DFT results

Q: What does rev-vdW-DF2 give for L12 HfPt3 (space group Pm-3m)?
A: The DOS within ~0.2 eV of EF is 0.071 states/eV per atom, the arithmetic mean of the Voigt and Reuss shear moduli is 118.7 GPa, the Young's modulus (Voigt–Reuss–Hill average) is 306.8 GPa, the elastic modulus C11 is 374.3 GPa, the elastic modulus C12 is 182.9 GPa and the elastic modulus C44 is 137.0 GPa.

Q: What does r²SCAN-L give for Pt5InGe (space group P4/mmm, No. 123) (+0.75% equibiaxial strain in (001))?
A: The DOS within ~0.2 eV of EF is 0.482 states/eV per atom.

Task: estimate the r2SCAN meta-GGA result for BaNbAs2 (space group R-3m).
Answer: DOS within ~0.2 eV of EF 0.659 states/eV per atom and average Fermi velocity 3.410 10⁵ m/s

Q: What does BLYP+SOC give for Ru2FeNiAl4 (space group P4mm, No. 99)?
A: The DOS within ~0.2 eV of EF is 0.685 states/eV per atom, the largest atomic spin magnetic moment is 0.807 Bohr magnetons and the largest single-atom μ_orb (magnitude) is 0.060 Bohr magnetons.